DFT results

Crystal, System, Functional, Remark, log10 of the pseudo-first-order rate constant (s⁻¹) for reaction of a free site with the gas at 1 Torr and 100 °C, log10 of the pseudo-first-order rate constant (s⁻¹) for reaction of a free site with the gas at 1 Torr and 200 °C, log10 of the pseudo-first-order rate constant (s⁻¹) for reaction of a free site with the gas at 1 Torr and 300 °C, log10 of the pseudo-first-order rate constant (s⁻¹) for reaction of a free site with the gas at 1 Torr and 400 °C, Common logarithm of the rate coefficient in s⁻¹ for reaction from the adsorbed state at T = 100 °C, Common logarithm of the rate coefficient in s⁻¹ for reaction from the adsorbed state at T = 200 °C
α-cristobalite SiO2(101) with 4.9 single silanols per nm², "reaction O-BMe2* + NH3 → O-BMe(NH2)* + CH4 (co-reactant's ligand exchange; following O-H* + BMe3 → O-BMe2* + CH4; the grafted B is bonded to one O of the surface), 1.63 nm² cell", transition-state theory on rev-vdW-DF2//r2SCAN+rVV10, r2SCAN+rVV10 missed its lab check on barriers, -7.7, -6.2, -5.3, -4.6, -6.8, -3.0